Q: What does transition-state theory on ωB97M-V//r2SCAN+rVV10 give for the reaction Cl* + RuO4 → RuO4Cl* (bound by one of its O in the place of that Cl) on (-111) facet of monoclinic HfO2 bearing 2.3 terminal and 6.9 bridging chlorine atoms per square nanometer (A = 1.31 nm², P = 10 Pa) (remark: r2SCAN+rVV10 missed its lab check on sticking probabilities; includes the strain of a crowded layer; its electronic state is in doubt)?
A: The log10 of the back-reaction rate constant in s⁻¹ at 250 °C is 10.1.

Q: What does rev-vdW-DF2//r2SCAN+rVV10 give for the reaction [C2H3O2]* + Ru(chd)(CO)3 → [C2H3O2]Ru(chd)(CO)2* + CO (Ru(chd)(CO)3 = tricarbonyl(1,3-cyclohexadiene)ruthenium) at a full inhibitor layer of acetic acid (bound by AcOH → C2H3O2* + ½ H2; 6.7 per nm²) on bare Cu(111) surface (surface cell area 1.48 nm²) (remark: not checked against measurements; an unconfirmed saddle)?
A: The ΔE‡ relative to the separated reactants is 1.80 eV and the ΔE‡ (from the adsorbed state) is 2.13 eV.

Q: What does r2SCAN+rVV10 give for the reaction Mo(cht)(CO)3 → Mo(cht)(CO)2* + CO* (Mo(cht)(CO)3 = tricarbonyl(cycloheptatriene)molybdenum) at a full inhibitor layer of aniline (bound by aniline → C6H6N* + ½ H2; 4.5 per nm²) on clean TiN(100) (surface cell area 1.78 nm²) (remark: not checked against measurements; from a constrained structure, not a true saddle; the inhibitors move aside, over an unknown barrier)?
A: The ΔE‡ relative to the separated reactants is 4.28 eV, the ΔE‡ (from the adsorbed state) is 4.80 eV and the ΔETS, inhibited minus uninhibited surface, each at its best site is 5.34 eV.

Q: What does transition-state theory on optB88-vdW//r2SCAN+rVV10 give for the reaction O-H* + Ta(NtBu)(NMe2)3 → O-Ta(NHtBu)(NMe2)3* (Ta(NtBu)(NMe2)3 = (tert-butylimido)tris(dimethylamido)tantalum) at a full inhibitor layer of (dimethylamino)trimethylsilane (bound by SiMe3(NMe2) + H* → SiC3H9* + C2H7N; 2.8 per nm²) on amorphous SiO2 with 4.1×10¹⁴ OH/cm² (A = 1.45 nm², P = 10 Pa) (remark: not checked against measurements; one patch of a glass that a learned potential made; the slab has a lower form; with estimated vibrations)?
A: The log10 k_fwd (k_fwd in s⁻¹, adsorbed reactant) at 250 °C is -11.5.

Task: estimate the transition-state theory on r2SCAN+rVV10 result for the reaction Hf(MeCp)2Me2 → C14H19Hf* + H* (by C-H scission; Hf(MeCp)2Me2 = dimethylbis(methylcyclopentadienyl)hafnium) at a full inhibitor layer of acetylacetone (enol) (bound by Hacac → C5H7O2* + ½ H2; 2.7 per nm²), less one molecule per cell, on bare W(110) surface (A = 1.48 nm², P = 10 Pa) (remark: not checked against measurements; assumes that the H is carried off; with estimated vibrations).
Answer: log10 of the net rate per site in s⁻¹ at 150 °C, ignoring competing reactions 1.7, log10 of the net rate per site in s⁻¹ at 250 °C, ignoring competing reactions 3.7 and log10 of the net rate per site in s⁻¹ at 350 °C, ignoring competing reactions 3.8

Task: estimate the transition-state theory on rev-vdW-DF2//r2SCAN+rVV10 result for MoCl5 adsorbed on a full inhibitor layer of (dimethylamino)dimethyl(3,3,3-trifluoropropyl)silane (bound by SiMe2(C2H4CF3)(NMe2) → SiC7H15NF3* + ½ H2; 2.0 per nm²) on bare Mo(110) surface (surface cell area 1.54 nm²) (remark: not checked against measurements; the adsorbed precursor is ionized, so this holds only at about one per cell; with estimated vibrations).
Answer: activation energy of non-dissociative desorption at 400 °C (Arrhenius) 1.53 eV, log10 of the first-order rate constant for molecular desorption in s⁻¹ at 250 °C 2.1, log10 of the first-order rate constant for molecular desorption in s⁻¹ at 400 °C 5.4 and log10 of the first-order rate constant for molecular desorption in s⁻¹ at 550 °C 7.5

Task: estimate the r2SCAN+rVV10 result for tetrakis(tert-butoxo)hafnium adsorbed on Ru(0001)-(2×2)-O (0.25 ML, hcp sites) (surface cell area 1.76 nm²) (remark: not checked against measurements; includes a rearrangement of the surface).
Answer: molecular adsorption energy (negative if bound) -2.30 eV

Task: estimate the r2SCAN+rVV10 result for the reaction Si-H* + PH2(tBu) → Si-PH(tBu)* + H2 (PH2(tBu) = (tert-butyl)phosphine) on hydrogen-passivated Si0.5Ge0.5(100)-(2×1) surface with a single H on every dimer atom (surface cell area 1.22 nm²) (remark: not checked against measurements; one random arrangement of the alloy; the gaseous product is hardly bound there).
Answer: energy of the adsorbed products relative to the separated reactants -0.06 eV